crystal; space group; method; remark; net magnetization [Bohr magnetons per atom]
SnIr2Te2Se; P21; r2SCAN+rVV10; -; 0.00
zirconium antimonide (Zr5Sb4); No. 193; PBEsol; -; 0.00
AgTi6V3NS17; No. 8; r²SCAN; the magnetic order is undecided; 0.11
strontium hafnium nitride (SrHf2N3); No. 164; PBEsol; -; 0.00
potassium platinum fluoride (K3PtF); No. 221; r²SCAN; -; 0.00
Ba2Pb4(OH)2S5; No. 5; vdW-DF3-opt2; -; 0.00
zinc rhodium telluride (Zn15RhTe16); No. 217; r2SCAN+rVV10; -; 0.00
Sc4ZrN5; I4/mmm; r²SCAN; -; 0.00